Compound  Space group  Case  Functional  Vacuum work function [eV]  experimental value
fluorite-type nickel disilicide  -  (111)-oriented surface, 12.6 Å slab  LDA  4.8  NiSi2 (Fm-3m): work function = 5.03 eV
VNbC2  P4/mmm  (110) surface, 4.4 Å film  PBEsol  3.7  -